Calculated properties

crystal; space group; functional; formation energy [eV/atom]
La4AsSe7; P-4m2; PBEsol; -1.72